Calculated properties

compound & symmetry & method & atomic volume [Å^3/atom] \\
\hline
trigonal IrNi₃Tl₂Te₆ & P3̄m1 & r2SCAN+rVV10 & 23.9 \\
SrB6O10 & Cc & r2SCAN+rVV10 & 13.2 \\
monoclinic MgLi₉B₉ & Cm & DFT (r2SCAN) & 10.4 \\
hexagonal Ru₃CaB₂ & P6/mmm & DFT (PBEsol) & 12.9 \\
hexagonal Nb₂PTe₂ & P6₃/mmc & r2SCAN+rVV10 & 22.4 \\
hexagonal TaSrN₂ & P6₃/mmc & DFT (r2SCAN) & 13.1 \\
K2IrC2 & P-3m1 & r2SCAN+rVV10 & 23.9 \\
monoclinic TlNa₃F₆ & P2₁/c & DFT (r2SCAN) & 13.9 \\
orthorhombic Mg₂SbN₃ & Cmcm & r2SCAN+rVV10 & 12.4 \\
BaHf(PO4)2 & C2/m & DFT (r2SCAN) & 14.9 \\
cubic HfFeTe & F4̄3m & DFT (r2SCAN) & 18.2 \\
tetragonal Rh₂ThGe₂ & I4/mmm & DFT (r2SCAN) & 18.1 \\